## orthorhombic SrCuScTe2Se in Cmcm
r²SCAN+rVV10 results
mean on-site force constant Φii of Sr: 57 N/m
mean on-site force constant Φii of Cu: 56 N/m
mean on-site force constant Φii of Sc: 87 N/m
mean on-site force constant Φii of Te: 95 N/m
mean on-site force constant Φii of Se: 104 N/m